First-principles data

1. polar orthorhombic (Pca21) HfO2 with Sn on 6.25% of the cation sites, (111) film at +2% biaxial strain, one quasi-random Hf30Sn2O64 cell, uniform polarization reversal with the polar and spacer layers swapping roles: HSE06 on r²SCAN+rVV10 geometries calculated energy gap (at the transition state) 6.15 eV
2. Ba-site co-substituted BaZrO₃ perovskite (1 Bi + 1 Li, 8-f.u. cell), space group P4mm, lowest-energy configuration sampled, fully relaxed at zero pressure: DD-PBE0 on r²SCAN+rVV10 geometries (remark: not checked against measurements) calculated energy gap 5.26 eV
3. monolayer SnSiSeTe in the SnS structure (Si, Te above, Sn, Se below), optimized after seeding polar displacements: LDA (remark: not checked against measurements; another form is lower than the polar one) calculated energy gap 0.27 eV
4. cubic rocksalt (B1) GaN with beryllium and germanium substituting 12.5% and 12.5% of the cations, respectively, fully relaxed Ga₃₆Be₆Ge₆N₄₈ supercell, one special quasi-random structure: PBEsol (remark: the same calculation in HSE06 missed its lab check) calculated energy gap (counting any defect levels) 0.96 eV
5. wurtzite Al₀.₆₇Sc₀.₃₃N co-doped with Mg (4.17% of cation sites) and Hf (4.17% of cation sites), zero external stress, single Al₂₈Sc₁₆Hf₂Mg₂N₄₈ SQS cell, lowest-lying free (unconstrained) switching path found, 48-f.u. cell: HSE06 on r²SCAN+rVV10 geometries calculated energy gap (at the transition state) 2.56 eV
6. ZnO (wurtzite), Cd content 8.33% of cation sites, (0001) film, εxx = εyy = 0%, single SQS cell (Zn₄₄Cd₄O₄₈): HSE06 on r²SCAN+rVV10 geometries (remark: this method missed its lab check) calculated energy gap (counting any defect levels) 2.35 eV
7. orthorhombic antipolar HfO₂ (space group No. 61, Pbca) containing gadolinium on 6.25% of its cation sites and charge-balancing oxygen vacancies on 1.56% of its O sites, Hf₃₀Gd₂O₆₃ SQS supercell, one configuration, matched to the polar phase's (001) plane at 0% biaxial strain, own lowest-energy orientation: HSE06 on r²SCAN+rVV10 geometries (remark: not checked against measurements; 4f levels left out) calculated energy gap (counting any defect levels) 5.62 eV
8. wurtzite AlN co-doped with Li (4.17% of cation sites) and Ta (4.17% of cation sites), fully relaxed Al₄₄Li₂Ta₂N₄₈ supercell, one special quasi-random structure: HSE06 on r²SCAN+rVV10 geometries (remark: this method missed its lab check) calculated energy gap (counting any defect levels) 3.73 eV
9. ZnO:Li,Sc (4.17 and 4.17 cat%, respectively), layered hexagonal structure with the layers fixed flat, fully relaxed Zn₄₄Li₂Sc₂O₄₈ supercell, one special quasi-random structure: LDA (remark: the same calculation in HSE06 missed its lab check) calculated energy gap (counting any defect levels) 1.11 eV
10. HfO₂ in the tetragonal P42/nmc phase with 3.12% strontium and 6.25% niobium substitution on the cation sublattice, fully relaxed Hf₂₉Nb₂SrO₆₄ supercell, one special quasi-random structure: r²SCAN+rVV10 (remark: not checked against measurements; the tetragonal cell is distorted, and is tetragonal only on average) calculated energy gap (counting any defect levels) 3.73 eV
11. a bilayer of GaSe-type GaInS2 (S-Ga-In-S from the bottom) on ZrS2 in AbC AccA stacking, sites lettered from the bottom, anions in capitals, strained to a common lattice: optB86b-vdW (remark: not checked against measurements) calculated energy gap 0.88 eV
12. AbC BcA-stacked ZrSSe/HfSe₂ heterobilayer with ZrSSe on top, ordered S-Zr-Se from the bottom, stacking notation starts at the bottom, capitals mark anions, common in-plane lattice imposed on the layers: r²SCAN+rVV10 (remark: not checked against measurements) calculated energy gap 0.71 eV